{"compound": "triclinic V2Cr2SrO8", "space_group": "P1, triclinic", "method": "DFT-r2SCAN", "calculated E_CBM − E_VBM over the mesh k-points only (may exceed the true E_g, taken as 0 if below 0.1 eV) [eV]": 0.32}
{"compound": "orthorhombic NiHfSi2", "space_group": "Pmn2_1, orthorhombic", "system": "same cell size and shape as NiPtSi2", "method": "DFT-r2SCAN", "average distance from each atom to its closest neighbor [Å]": 2.298, "mean distance d_avg of the 10 nearest atoms from the Hf site [Å]": 2.796}
{"compound": "Zn2ScAl3O8", "space_group": "Cm", "method": "MACE-MPA-0 (machine-learned potential)", "bulk modulus B_0 [GPa]": 183}
{"compound": "C20H18", "space_group": "C2", "method": "rVV10", "direction-averaged hole mass m_h (harmonic mean) [mₑ]": 3.402}